Computed values

compound & space group & system & theory & result \\
\hline
TiSnO$_3$ & #11 & Vac$_{O}$, atomic position 2e: 0.81, 0.25, 0.33 & r2SCAN+rVV10 with HSE06 band edges & unpaired electrons (charge +2) 0.00; unpaired electrons (charge +1) 1; unpaired electrons (charge 0) 0.00; unpaired electrons (charge -1) 1; unpaired electrons (charge -2) 0.00 \\
petedunnite (CaZnSi2O6) & C2/c & interstitial H & HSE & transition level above valence band (+1/-1) 4.51 eV; transition level below conduction band (+1/-1) 1.66 eV \\
La2ZnIrO6 & P21/c & (11-3) surface, ending in O over 3 O, from the bulk band edges & HSE & electron affinity 4.10 eV \\
Ca2NiAl3 & P63/mmc & (10-11) surface, ending in half a plane of Ca over Al & r²SCAN & work function 3.57 eV \\